Task: estimate the DFT-r2SCAN result for Sr2Ag3Au (space group Fmmm).
Answer: width of hyperbolic range 0.00 eV and mean interband ε2 from 800 to 2500 nm 16

Task: estimate the DFT-r2SCAN result for Ca6AgIn5 (space group P2/m).
Answer: width of hyperbolic range 0.00 eV and mean interband ε2 from 800 to 2500 nm 18

Task: estimate the DFT-r2SCAN result for Mg5Au4Zn4 (space group I4/m).
Answer: width of hyperbolic range 0.00 eV and mean interband ε2 from 800 to 2500 nm 68

Task: estimate the DFT-r2SCAN result for Ca2NiAu3Al4 (space group P-4m2).
Answer: width of hyperbolic range 0.00 eV and mean interband ε2 from 800 to 2500 nm 49

Task: estimate the DFT-r2SCAN result for Nb2Ni3Ga (space group P6_3/mmc).
Answer: width of hyperbolic range 0.00 eV and mean interband ε2 from 800 to 2500 nm 52

Q: What does DFT-r2SCAN give for Sr4IrAu (space group P4/mmm)?
A: The width of hyperbolic range is 0.00 eV and the mean interband ε2 from 800 to 2500 nm is 27.

Task: estimate the DFT-r2SCAN result for TaVB2 (space group Amm2).
Answer: width of hyperbolic range 0.00 eV and mean interband ε2 from 800 to 2500 nm 42

Q: What does DFT-r2SCAN give for Y2In2AlSn3 (space group Pmmm)?
A: The width of hyperbolic range is 0.00 eV and the mean interband ε2 from 800 to 2500 nm is 49.

Q: What does DFT-r2SCAN give for YScCuAg (space group P4mm)?
A: The width of hyperbolic range is 0.00 eV and the mean interband ε2 from 800 to 2500 nm is 35.

Task: estimate the DFT-r2SCAN result for La2AgIn (space group Pmm2).
Answer: width of hyperbolic range 0.00 eV and mean interband ε2 from 800 to 2500 nm 40

Q: What does DFT-r2SCAN give for Au3Zn13 (space group Amm2)?
A: The width of hyperbolic range is 0.00 eV and the mean interband ε2 from 800 to 2500 nm is 81.

Q: What does DFT-r2SCAN give for Nb5Pt4Cu (space group P4/mmm)?
A: The width of hyperbolic range is 0.00 eV and the mean interband ε2 from 800 to 2500 nm is 40.

Task: estimate the DFT-r2SCAN result for YRh2Al9 (space group I4_1/amd).
Answer: width of hyperbolic range 0.00 eV and mean interband ε2 from 800 to 2500 nm 53

Task: estimate the DFT-r2SCAN result for LaY2Mg3Ir2Pd (space group Amm2).
Answer: width of hyperbolic range 0.00 eV and mean interband ε2 from 800 to 2500 nm 43

Task: estimate the DFT-r2SCAN result for Ca3Pd3Ag (space group Cmcm).
Answer: width of hyperbolic range 0.00 eV and mean interband ε2 from 800 to 2500 nm 28

Q: What does DFT-r2SCAN give for YPtZn11 (space group C2/m)?
A: The width of hyperbolic range is 0.00 eV and the mean interband ε2 from 800 to 2500 nm is 49.

Q: What does DFT-r2SCAN give for KCu4As2 (space group R-3m)?
A: The width of hyperbolic range is 1.02 eV and the mean interband ε2 from 800 to 2500 nm is 6.1.

Task: estimate the DFT-r2SCAN result for YNi3Ga2 (space group Cmmm).
Answer: width of hyperbolic range 0.00 eV and mean interband ε2 from 800 to 2500 nm 30

Q: What does DFT-r2SCAN give for Ba2Cu5Al5 (space group Amm2)?
A: The width of hyperbolic range is 0.00 eV and the mean interband ε2 from 800 to 2500 nm is 37.

Task: estimate the DFT-r2SCAN result for MgMnNi2C (space group P4/mmm).
Answer: width of hyperbolic range 0.00 eV and mean interband ε2 from 800 to 2500 nm 25

Task: estimate the DFT-r2SCAN result for Ca8Au2Bi (space group C2/m).
Answer: width of hyperbolic range 0.00 eV and mean interband ε2 from 800 to 2500 nm 31

Task: estimate the DFT-r2SCAN result for SrIrPd2Al4 (space group R-3m).
Answer: width of hyperbolic range 0.00 eV and mean interband ε2 from 800 to 2500 nm 21

Task: estimate the DFT-r2SCAN result for AgAl3 (space group Pmmn).
Answer: width of hyperbolic range 0.00 eV and mean interband ε2 from 800 to 2500 nm 74

Q: What does r2SCAN+rVV10 give for Bi (bismuth) (space group I4/mmm)?
A: The width of hyperbolic range is 0.00 eV and the mean interband ε2 from 800 to 2500 nm is 22.

Task: estimate the DFT-r2SCAN result for BaTl3 (space group Cmcm).
Answer: width of hyperbolic range 0.00 eV and mean interband ε2 from 800 to 2500 nm 38

Q: What does DFT-r2SCAN give for SrPd7Bi2P2 (space group C2/m)?
A: The width of hyperbolic range is 0.00 eV and the mean interband ε2 from 800 to 2500 nm is 32.

Q: What does DFT-r2SCAN give for Hf2ZrRh3 (space group P4/mmm)?
A: The width of hyperbolic range is 0.00 eV and the mean interband ε2 from 800 to 2500 nm is 41.

Q: What does DFT-r2SCAN give for SmB2C2 (space group P4/mbm)?
A: The width of hyperbolic range is 0.05 eV and the mean interband ε2 from 800 to 2500 nm is 7.0.

Q: What does DFT-r2SCAN give for Mg6In2Ga (space group C2/m)?
A: The width of hyperbolic range is 0.00 eV and the mean interband ε2 from 800 to 2500 nm is 81.

Task: estimate the DFT-r2SCAN result for SrZnIn3 (space group Cmcm).
Answer: width of hyperbolic range 0.06 eV and mean interband ε2 from 800 to 2500 nm 24

Task: estimate the DFT-r2SCAN result for Ta4BS5 (space group C2/m).
Answer: width of hyperbolic range 0.69 eV and mean interband ε2 from 800 to 2500 nm 4.3

Task: estimate the DFT-r2SCAN result for Hf3Ni2Cu4 (space group P-62m).
Answer: width of hyperbolic range 0.00 eV and mean interband ε2 from 800 to 2500 nm 49